Simulation summary

GGA-PBEsol predicts that Pb2SSe [P3m1] has a crystallographic density D_x of 6.558 g/cm3, a mean distance to the closest neighbouring atom of 2.909 Å, a lattice parameter along the a axis of 5.038 Å, a c of 6.053 Å and a mean distance d_avg of the 4 nearest atoms from the Pb site of 2.921 Å.
GGA-PBE gives silica [P3121] (at 5 GPa) a crystallographic density D_x of 2.788 g/cm3, a mean distance to the closest neighbouring atom of 1.620 Å and a shortest Si–X distance (X any atom) of 1.620 Å. As measured, SiO2 (β-quartz (low-temperature form, trigonal), P3121) at ambient pressure has a density of 2.65 g/cm³ (293 K).
r²SCAN gives Sn3Ag2Au3Pd4 [P-3m1] a crystallographic density D_x of 12.44 g/cm3, a mean distance to the closest neighbouring atom of 2.772 Å, a lattice parameter along the a axis of 4.630 Å, a c of 11.42 Å and a mean first-shell distance ⟨R⟩ for the Sn site of 2.990 Å.
GGA-PBEsol predicts that WGe2SiO8 [Cmm2] has a crystallographic density D_x of 6.936 g/cm3, a mean distance to the closest neighbouring atom of 1.852 Å, a lattice parameter along the a axis of 6.196 Å, a unit cell dimension b of 6.271 Å, a c of 5.980 Å and a mean distance d_avg of the 6 nearest atoms from the W site of 1.962 Å.